We ran DFT (r2SCAN) on a Zn atom (bonded to 4 O; 3.74 Å from the defect) at an O vacancy (charge 0; the missing O was bonded to 1 In and 2 Ga; nearest metals Ga at 1.4 Å, Ga at 1.5 Å, In at 2.3 Å, In at 3.3 Å and In at 3.7 Å) in amorphous InGaZnO4 generated with a cooling rate of 270 K/ps (remark: not checked against measurements; a learned potential made the glass; includes a lasting rearrangement of the glass; with the core hole its sign may differ) and found that its initial-state Zn 1s binding-energy shift (relative to its element's mean in the defect-free film) is -0.01 eV and its initial-state Zn 1s binding-energy shift (relative to the same atom without the defect) is -0.04 eV.

We ran DFT (r2SCAN) on a Zn atom (neighbours O at 1.94, 1.96 and 2.09 Å; H at 1.75 Å; nearest metal In at 3.02 Å; 1.75 Å from the defect) at an O vacancy holding one H (charge +1; as H on metal; the missing O was bonded to 1 In and 2 Zn; nearest metals Zn at 1.8 Å, In at 2.0 Å, Zn at 3.0 Å, Zn at 3.1 Å and Ga at 3.1 Å) in a-In–Ga–Zn–O with cation ratio In:Ga:Zn = 1:1:4 (remark: not checked against measurements; a learned potential made the glass; without the cell's charged background, about 0.2 eV higher per unit of positive charge; with the core hole its sign may differ) and found that its initial-state Zn 1s binding-energy shift (relative to its element's mean in the defect-free film) is 0.58 eV and its initial-state Zn 1s binding-energy shift (relative to the same atom without the defect) is 0.77 eV.

We ran DFT (r2SCAN) on a Zn atom (bonded to 4 O; 3.19 Å from the defect) at an O vacancy holding two H (charge +2; as one H on metal and a hydroxyl; the missing O was bonded to 1 In, 1 Ga and 2 Zn; nearest metals In at 2.0 Å, Zn at 2.2 Å, Zn at 2.4 Å, Ga at 2.6 Å and Zn at 3.5 Å) in amorphous In-Ga-Zn oxide (In:Ga:Zn = 1:1:2) (remark: not checked against measurements; a learned potential made the glass; includes a lasting rearrangement of the glass; without the cell's charged background, about 0.2 eV higher per unit of positive charge; with the core hole its sign may differ) and found that its initial-state Zn 1s binding-energy shift (relative to its element's mean in the defect-free film) is 0.25 eV and its initial-state Zn 1s binding-energy shift (relative to the same atom without the defect) is 0.01 eV.

We ran DFT (r2SCAN) on a Zn atom (bonded to 4 O; 2.79 Å from the defect) at interstitial H (charge -1; as H on metal; nearest metals Zn at 1.7 Å, Zn at 1.7 Å, In at 2.6 Å, Zn at 2.8 Å and Zn at 3.0 Å) in indium zinc oxide (amorphous, 1 In per 3 Zn) (remark: not checked against measurements; a learned potential made the glass; usually not the lowest form at this charge; includes a lasting rearrangement of the glass; without the cell's charged background, about 0.2 eV higher per unit of positive charge; with the core hole its sign may differ) and found that its initial-state Zn 1s binding-energy shift (relative to its element's mean in the defect-free film) is 0.11 eV and its initial-state Zn 1s binding-energy shift (relative to the same atom without the defect) is -0.09 eV.

When a Zn atom (bonded to 4 O; 3.49 Å from the defect) at interstitial H (charge +1; as a hydroxyl; nearest metals Ga at 2.4 Å, Ga at 2.4 Å, Ga at 2.7 Å, Ga at 2.8 Å and Ga at 3.2 Å) in amorphous In-Ga-Zn oxide (In:Ga:Zn = 1:2:1) is calculated with DFT (r2SCAN) (remark: not checked against measurements; a learned potential made the glass; includes a lasting rearrangement of the glass; without the cell's charged background, about 0.2 eV higher per unit of positive charge; with the core hole its sign may differ), the initial-state Zn 1s binding-energy shift (relative to its element's mean in the defect-free film) is 0.24 eV and the initial-state Zn 1s binding-energy shift (relative to the same atom without the defect) is -0.10 eV.

We ran DFT (r2SCAN) on a Zn atom (bonded to 4 O; 3.99 Å from the defect) at interstitial H (charge -1; as a hydroxyl; nearest metals Ga at 2.4 Å, Zn at 2.5 Å, Zn at 2.6 Å, Zn at 2.7 Å and Ga at 2.9 Å) in amorphous In-Ga-Zn oxide (In:Ga:Zn = 1:3:6) (remark: not checked against measurements; a learned potential made the glass; metals trap two of the electrons, and in HSE06 such forms are almost never as stable as charge +1; includes a lasting rearrangement of the glass; without the cell's charged background, about 0.2 eV higher per unit of positive charge; with the core hole its sign may differ) and found that its initial-state Zn 1s binding-energy shift (relative to its element's mean in the defect-free film) is -0.27 eV and its initial-state Zn 1s binding-energy shift (relative to the same atom without the defect) is -0.19 eV.

We ran DFT (r2SCAN) on a Zn atom (with a share of the trapped electrons; neighbours O at 1.97, 1.98 and 2.00 Å; nearest metal In at 2.80 Å; 4.17 Å from the defect) at interstitial H (charge -1; as a hydroxyl; nearest metals Zn at 2.4 Å, Zn at 2.4 Å, Zn at 2.6 Å, Zn at 2.8 Å and Zn at 2.9 Å) in indium zinc oxide (amorphous, 1 In per 5 Zn) (remark: not checked against measurements; a learned potential made the glass; it may ionize in a larger cell; metals trap two of the electrons, and in HSE06 such forms are almost never as stable as charge +1; includes a lasting rearrangement of the glass; without the cell's charged background, about 0.2 eV higher per unit of positive charge; with the core hole its sign may differ) and found that its initial-state Zn 1s binding-energy shift (relative to its element's mean in the defect-free film) is 0.54 eV and its initial-state Zn 1s binding-energy shift (relative to the same atom without the defect) is 0.29 eV.